Computed values

## F at an interstitial site in low-density amorphous InGaZnO4, ρ = 5.24 g cm⁻³, fluoride site at q = -1, bond lengths F–Zn 2.01 Å and F–In 2.16 Å, EF at the CBM, referenced to ½F2
hybrid DFT (HSE06) results
remark: a learned potential made the glass; not checked against measurements; one site in one model
formation energy (charge -1): -3.65 eV

## RuO(EtCp) adsorbed on Ru(10-11)
optB88-vdW//rev-vdW-DF2 results
remark: the same calculation in rev-vdW-DF2 missed its lab check
formation energy (against Ru(s), CH4(g), H2O(g) and H2(g)): 4.89 eV

## Si(CH3)2(OH)_ads on molybdenum (110)
rev-vdW-DF2 results
remark: this method missed its lab check
formation energy (against CH4(g), SiH4(g), H2O(g) and H2(g)): -1.91 eV